Computed values

Crystal & Case & Functional & Remark & Result \\
\hline
MoN(10−10) (δ-MoN structure)/CuZn(110) interface & - & r²SCAN+rVV10 & - & work of separation 1.82 J/m²; work of adhesion (at most twice the metal's surface energy) 1.82 J/m²; contact angle 83 degrees; spacing 1.74 Å \\
Hf0.5Si0.5O1.45N0.36 on Si & - & dielectric-dependent PBE0 & a learned potential made the glass; this method failed its lab check & computed insulator gap 5.799 eV \\
Pm-3m SmRh(110) on I-43d Sc4C3(110) & - & r²SCAN+rVV10 & this method failed a lab check: work of separation & work of separation 2.36 J/m² \\
Zn_Al or Zn_Ga at the AlAs/GaAs(001) interface & 1.56×10¹⁴ cm⁻² & HSE & - & energy relative to the main interface site (in place of Ga, in the interior of GaAs) -0.04 eV; energy relative to the main interface site (in place of Ga, in the fourth atomic layer of GaAs) 0.00 eV; energy relative to the main interface site (in place of Ga, in the second atomic layer of GaAs) 0.04 eV; energy relative to the main interface site (in place of Al, in the interior of AlAs) 0.22 eV \\
rhombohedral Ba3As2O8(01-12) on cubic GaAs(110) & - & r²SCAN+rVV10 with HSE06 band edges & - & valence offset (film less substrate) -3.87 eV; conduction offset (film less substrate) 1.10 eV \\
vertical W0.5Mo0.5S2/WS2 heterostructure of monolayers & - & r²SCAN+rVV10 with HSE06 band edges & this method failed a lab check: barrier for holes & hole barrier from the lower sheet into the upper 0.228 eV \\
cubic AlP(110)/orthorhombic TlI(001) interface & - & r²SCAN+rVV10 & - & work of separation 0.62 J/m²; shortest distance across 2.66 Å; interface dipole 0.94 eV \\
1L ZrS2/Co(0001) & - & r²SCAN+rVV10 with HSE06 band edges & this method failed a lab check: a barrier's change between two contacts, against spectra & electron barrier 0.40 eV; hole barrier 1.586 eV \\
IrSi/AlSb(001) & - & r²SCAN with HSE06 band edges & this method failed a lab check: a barrier's change between two contacts on one III–V crystal; this method failed a lab check: a barrier's change between two nitrides or other such compounds on Si or Ge & electron barrier 0.91 eV; hole barrier 0.67 eV \\
Ta2O5(110) (B-type pentoxide structure)/Ag(001) interface & - & r²SCAN+rVV10 & - & spacing 2.17 Å \\
D03 Fe3Si(111)/hexagonal Sc2O2S(0001) interface & - & r²SCAN+rVV10 & - & shortest distance across 1.93 Å; interface dipole 0.39 eV \\
Mo(110) on Mo2N(100) (anti-anatase structure) & - & r²SCAN+rVV10 & - & work of separation 4.50 J/m²; work of adhesion (at most twice the metal's surface energy) 4.50 J/m²; contact angle 70 degrees; spacing 2.22 Å \\
R-3m Ba2NF(10-14) on P-3m1 Ce2N2Se(01-11) & - & r²SCAN+rVV10 & - & work of separation 0.94 J/m²; shortest distance across 2.23 Å; interface dipole -2.26 eV \\
GaTe on BiOBr & - & HSE06 with r²SCAN's spin-orbit shift & - & computed lower sheet's gap 3.083 eV; computed upper sheet's gap 2.105 eV \\
MAX-phase V2GaC(0001)/rhombohedral CuGaO2(11-20) interface & - & r²SCAN+rVV10 & this method failed a lab check: work of separation & work of separation 3.15 J/m² \\
cubic GaN(110) on cubic La2Hf2O7(110) & - & r²SCAN+rVV10 with HSE06 band edges & - & valence offset (film less substrate) 0.84 eV; conduction offset (film less substrate) -2.06 eV \\
trigonal Er2O2Se(0001) on cubic CsHgF3(100) & - & r²SCAN+rVV10 with HSE06 band edges & 4f levels left out & valence offset (film less substrate) 2.18 eV; conduction offset (film less substrate) 2.83 eV \\
tetragonal AlGaAs2(100) [zincblende (110)] covered by fcc Al(110) & - & r²SCAN+rVV10 with HSE06 band edges & this method failed a lab check: a barrier's change between two metals on one substrate & electron barrier 0.99 eV; hole barrier 0.76 eV \\
V-terminated V2AlC(0001) (211 MAX structure)/Sn(100) interface & - & r²SCAN+rVV10 & - & work of separation 3.48 J/m²; work of adhesion (at most twice the metal's surface energy) 1.19 J/m²; contact angle 0 degrees; spacing 2.24 Å \\
FeB4/diamond(110) & - & r²SCAN with HSE06 band edges & this method failed its lab check & electron barrier 4.53 eV; hole barrier 0.77 eV \\
tetragonal Ba2CaWO6(001)/tetragonal Ba2ZnN2(001) interface & - & r²SCAN+rVV10 & - & work of separation 2.63 J/m²; shortest distance across 1.97 Å; interface dipole 2.71 eV \\
Hf3Sc on amorphous HfO2 & - & r²SCAN with HSE06 band edges & a learned potential made the glass; doubtful & hole barrier 4.39 eV \\
P63mc BeO(10-10) on Fm-3m Pt(100) & - & r²SCAN+rVV10 & an idealized interface; this method failed its lab check & inverse interface capacitance with relaxed ions -1.0 m²/F; added equivalent oxide thickness with relaxed ions -0.3 Å \\
Rh2Si/InGaP2(110) & - & r²SCAN & - & interface energy 0.53 J/m² \\